Simulation summary

r2SCAN+rVV10 predicts that the reaction [S]* + HfCl4 → Cl* + [S]HfCl3* at a full inhibitor layer of benzenethiol (bound by PhSH → C6H5* + S* + ½ H2; 1.9 per nm²) on bare Ru(0001) (1.57 nm² cell) (remark: an unconfirmed saddle) has a Bader charge on the reacting Ru atom in the transition state of 0.14 e, a Bader charge on the reacting S atom in the transition state of -0.74 e, a Bader charge on the reacting Hf atom in the transition state of 2.21 e and a Bader charge on the reacting Cl atom in the transition state of -0.54 e.